First-principles data

Compound & Symmetry & System & Functional & Lowest optical-branch frequency at the BZ center (negative for an imaginary mode) [cm^-1] \\
\hline
Cd$_{2}$PbS$_{2}$Se & P1, no. 1 & - & HSE06 & 34.22 \\
ZnIn$_{2}$GeO$_{6}$ & P$\bar{3}$m1, no. 164 & - & BEEF-vdW & -47.67 \\
rubidium dibromoiodide & R$\bar{3}$m, no. 166 & - & HSEsol & 27.94 \\
WOF$_{3}$ & Cmcm, no. 63 & +0.8% biaxial strain parallel to (100) & r2SCAN+rVV10 & 95.32 \\
Li3Ga & Fm-3m & -1.2% biaxial strain in the (110) plane & PET-OMat-S (machine-learned potential) & 201.0 \\
Ba$_{2}$Mg$_{2}$As$_{2}$O & I4/mmm, no. 139 & - & SOGGA & 69.85 \\
SrPdH$_{2}$ & R$\bar{3}$m, no. 166 & fixed BaPdH$_{2}$ cell & BEEF-vdW & 63.73 \\
Sr$_{2}$Ir$_{3}$Au & R$\bar{3}$m, no. 166 & - & PBEsol & 69.23 \\